- non-crystalline SiO$_{2}$ carrying 4.1 OH per nm² of surface, O atom (bonded to C and Hf; accepting an H bond from O; one of 4 alike) of intact adsorbed Hf(OiPr)4, coverage 0.34 per nm²: r2SCAN ΔSCF on r2SCAN+rVV10 geometries (remark: its lab check passed, but had no case like this; one small patch, and a learned potential made the glass; the surface is metastable, as it has a lower form; at best metastable, as a reacted form is lower) O 1s binding energy (referenced to the vacuum level of the adsorbate-free surface, calibrated to one measured line) 536.34 eV, O 1s relative binding energy (substrate line set to zero) -1.87 eV, O 1s core-level shift excluding final-state screening, relative to the same line of the substrate -1.26 eV, final-state component of the O 1s CLS (referenced to the substrate line) -0.61 eV
- hydroxylated wurtzite ZnO(10-10), with 3.0 terminal OH, 3.0 bridging OH and 3.0 H2O per nm², surface O atom (bonded to H and Zn, and to Zr of the adsorbate; accepting an H bond from O; 0.1 Å above the adsorbate-free surface's top heavy atom) beside the adsorbed product of the step O-H* + Zr(NMe2)4 → O-Zr(NMe2)3* + HNMe2, coverage 0.75 per nm²: r2SCAN ΔSCF on r2SCAN+rVV10 geometries (remark: its lab check passed, but had no case like this; the product may have lower forms) O 1s binding energy (referenced to the vacuum level of the adsorbate-free surface, calibrated to one measured line) 536.49 eV, O 1s relative binding energy (substrate line set to zero) 1.53 eV, O 1s core-level shift excluding final-state screening, relative to the same line of the substrate 0.45 eV, final-state component of the O 1s CLS (referenced to the substrate line) 1.08 eV